DFT results

With HSE06 on r²SCAN geometries, we obtain for an In atom (bonded to 6 O at 2.04 to 2.48 Å) in a-InGaZnO4 at a low density of 5.53 g/cm³ (pristine structure from quench run 5) (remark: such values missed their lab check, which had only other elements; a learned potential made the glass) a ¹¹⁵In quadrupole coupling C_Q (eQV_zz/h) of 209 MHz.